MACE-MPA-0+D3(BJ) (machine-learned potential) predicts that Rb3ClBr2 (P-3m1) has a formation enthalpy of -2.1 eV per atom. SevenNet-0 (machine-learned potential) gives InGa3NSb3 (P3m1, no. 156) a formation enthalpy of 0.1 eV per atom. DFT (LDA) predicts that V2Ru (I4/mmm, no. 139) has a formation enthalpy of -0.3 eV per atom. r2SCAN+D3(BJ) predicts that Mg2CdSn3O6 (Cm) has a formation enthalpy of -1.8 eV per atom. DFT-r2SCAN predicts that Al2Sn2O7 (C2/c) has a formation enthalpy of -2.4 eV per atom. DFT-r2SCAN gives TiAlN2 (R-3m, no. 166) a formation enthalpy of -1.6 eV per atom. revTPSS gives Na3Ag3Zn2NiO6 (P31m) (remark: doubtful: it includes the strain energy of another functional's geometry) a formation enthalpy of -0.7 eV per atom. SevenNet-0 (machine-learned potential) gives WPtNi2Al4 (R3m, no. 160) a formation enthalpy of -0.6 eV per atom. DFT-PBEsol gives La4Zn2Mg (R-3m, no. 166) a formation enthalpy of -0.1 eV per atom. DFT-HSE06 predicts that BaRh3Cu2 (P6/mmm, no. 191) has a formation enthalpy of 0.0 eV per atom. r2SCAN+D3(BJ)-ATM gives Hf5C4P (Immm) a formation enthalpy of -1.1 eV per atom. BEEF-vdW gives Li2MgGeTe4 (I-4, no. 82) a formation enthalpy of -0.6 eV per atom.